Simulation summary

* amorphous In-Ga-Zn oxide (In:Ga:Zn = 2:1:1), O atom (bonded to 3 In and 1 Zn; 3.36 Å from the defect) at an O vacancy (charge +2; the missing O was bonded to 3 In and 1 Zn; nearest metals In at 2.2 Å, In at 2.6 Å, Zn at 2.7 Å, In at 2.7 Å and In at 3.3 Å): LAK on r2SCAN geometries (remark: such values missed their lab check; a learned potential made the glass; includes a lasting rearrangement of the glass) ¹⁷O QCC (C_Q) 2.42 MHz
* Mo(cyclo[CCHCHCHCHCH]) adsorbed on Si-terminated Mo5Si3(110): rev-vdW-DF2 shortest Mo–Si bond length between adsorbate and surface 2.44 Å, shortest Mo-Mo bond length at the adsorbate/surface interface 2.81 Å, shortest C–Mo bond length between adsorbate and surface 2.27 Å, largest Mo-C bond length inside the adsorbate 2.36 Å, longest intra-adsorbate C-C bond length 1.45 Å